First-principles data

compound; symmetry; case; method; remark; result; experimental value
TaWCN; Pmm2; -; PET-OMat-S (machine-learned potential); without LO-TO splitting; highest Γ-point phonon frequency 690 1/cm; -
antifluorite lithium oxide; -; uniaxial strain ε = +4.5% along [001]; BLYP; -; static relative permittivity 9; unstrained Li2O (Fm-3m): static permittivity 6 (at 7-15 GHz, before irradiation, microwave cavity perturbation)
barium ruthenium hydride (Ba2RuH6); Fm-3m, no. 225; -; HSE06; -; calculated direct gap E_g,dir 3.460 eV; -
lead sesquioxide (Pb2O3); P21/c, no. 14; uniaxially strained by +3% along [100], zero transverse strain; r²SCAN; -; calculated direct gap E_g,dir 1.500 eV; -
Hf3Si2; P4/mbm; -3% biaxial strain in the (110) plane; PBEsol; without LO-TO splitting; highest Γ-point phonon frequency 474 1/cm; -
intermetallic Hf4InGa; C2/m, no. 12; -; optB88-vdW; -; average volume per atom 21 Å^3/atom; -
scandium indium yttrium nitride (Sc3In3YN7); R3m, no. 160; -; PET-OMAD-S (machine-learned potential); -; "elastic constant C44 81.24 GPa; Poisson's ratio (Voigt–Reuss–Hill average) 0.266; longitudinal acoustic velocity (polycrystalline average) 6.953 km s⁻¹; transverse elastic wave velocity in the polycrystal 3.927 km s⁻¹; Debye temperature derived from elastic moduli 565.2 K"; -
GaInSTe; P-3m1, no. 164; -1.5% isotropic strain within the (0001) plane; r²SCAN+D3(BJ); -; wavenumber of the lowest-lying optical phonon at the Brillouin zone centre (negative if imaginary) 19.04 1/cm; -
Sn3Ge3S2Se2Te2; Cm; -; MACE-MPA-0 (machine-learned potential); -; "Voigt–Reuss–Hill shear modulus 10.22 GPa; E_VRH 27.17 GPa; maximum zone-centre phonon frequency ω_max of the modelled cell 221.4 1/cm; Poisson's ratio (Voigt–Reuss–Hill average) 0.330; longitudinal acoustic velocity (polycrystalline average) 2.735 km s⁻¹; transverse elastic wave velocity in the polycrystal 1.379 km s⁻¹"; -
YCoSi; P4/nmm; -; vdW-DF-cx; -; average volume per atom 17 Å^3/atom; -
Zr5Al; Cmmm; -; r²SCAN; -; average volume per atom 22 Å^3/atom; -
intermetallic HfZrV10; C2/m, no. 12; +0.8% isotropic strain within the (001) plane; r²SCAN; -; "a-axis lattice constant 9.059 Å; b lattice parameter 6.216 Å; c-axis lattice parameter 6.731 Å; mass per unit volume 7.251 g cm⁻³; average nearest-neighbor distance ⟨d_NN⟩ 2.514 Å; min. Zr–1NN distance 2.747 Å"; -
AlBN2; Pm, no. 6; P = 10 GPa; HSE06; -; calculated band gap 4.4 eV; -
barium zinc copper phosphide (Ba2ZnCuP2); P-6m2, no. 187; -; r²SCAN; -; calculated band gap 0.0 eV; -
hafnium niobium vanadium sulfide (Hf2NbV5S12); P1, no. 1; -; MACE-MPA-0 (machine-learned potential); -; bulk modulus K 49 GPa; -
Ga4S5Se3; P1, no. 1; -; PET-OMAD-S (machine-learned potential); -; formation energy from the elements -0.5 eV per atom; -
mercury zinc sulfide (HgZnS2); Pmn21, no. 31; -; PET-OMAD-S (machine-learned potential); -; average volume per atom 22 Å^3/atom; -
intermetallic Pd8Zn; I4/mmm, no. 139; -; r²SCAN; -; formation energy from the elements -0.2 eV per atom; -
cesium sodium lithium selenide (Cs2NaLiSe2); P-4m2, no. 115; -; r²SCAN; -; average volume per atom 32 Å^3/atom; -
antiperovskite Mn4N; Pm-3m; +0.5% uniaxial strain along [001]; HSE06; -; calculated band gap 0.0 eV; -
As4BeMgSi2; I-42m, no. 121; -; BEEF-vdW; -; "elastic constant C13 46.56 GPa; elastic constant C33 104.8 GPa; elastic constant C44 49.00 GPa; Poisson's ratio (Voigt–Reuss–Hill average) 0.246; longitudinal acoustic velocity (polycrystalline average) 5.660 km s⁻¹; transverse elastic wave velocity in the polycrystal 3.283 km s⁻¹"; -
AlAs3Ga7N5; P3m1, no. 156; -4.5% isotropic strain within the (0001) plane; r²SCAN; without LO-TO splitting; highest Γ-point phonon frequency 646 1/cm; -
Al4SSb4Zn; R3m, no. 160; -; TASK; -; hole conductivity effective mass (directional harmonic mean) 0.272 m0; -
vanadium tantalum germanide (VTaGe4); C2/m, no. 12; P = 5 GPa; r²SCAN+SOC; -; electronic density of states near the Fermi level (within about 0.2 eV) 0.318 states/eV per atom; -
HfTi2GeO8; Cmmm; on the lattice of HfSn2GeO8; HSE06; -; calculated band gap 3.2 eV; -
KC4N3; P-1; -; LDA; doubtful: it includes the strain energy of another functional's geometry; formation energy from the elements 0.1 eV per atom; -
ZnAt2; P-3m1; -; LDA; -; formation energy from the elements -0.4 eV per atom; -
Ge3P4; P-43m, no. 215; -; HSE06; -; calculated band gap 0.8 eV; -
indium hafnium oxide (In4HfO8); C2/m, no. 12; -; HSE06; -; Debye temperature derived from elastic moduli 367.8 K; -
Cu2Ga2STe3; C2; -; PBEsol; -; wavenumber of the lowest-lying optical phonon at the Brillouin zone centre (negative if imaginary) 59.58 1/cm; -
C2Mo3N2Ti; P-3m1, no. 164; -; optB88-vdW; doubtful: it includes the strain energy of another functional's geometry; formation energy from the elements -0.5 eV per atom; -
iridium silicide (Ir2Si); Fm-3m, no. 225; -; PBEsol; -; average volume per atom 15 Å^3/atom; -